We ran DFT (r2SCAN) on a self-trapped hole in Y3ScO6 [Cmc21] and found that its trapping energy is 0.55 eV, its level above valence band is 1.84 eV, its distortion energy is 1.29 eV and its hopping barrier is 0.03 eV.

When a PtSr2Ge(103) slab [P21/m] (top layer Sr0.5Pt0.5Ge0.5 (out of PtSr2Ge), then Sr1.5Pt0.5Ge0.5 (out of PtSr2Ge) and PtSr2Ge) is calculated with DFT (r2SCAN), the surface energy is 0.9 J/m².

We ran r2SCAN+rVV10 with HSE06 band edges on P(S) in Ge2S3 [Pnma] (4c site (0.03, 0.25, 0.4), most favorable growth conditions for this defect) (remark: further charges may be stable) and found that its formation energy with Fermi level in mid gap is 0.83 eV.

When PtB2S4O16 [P-1] is calculated with hybrid DFT (HSE06), the calculated layer band gap is 4.73 eV.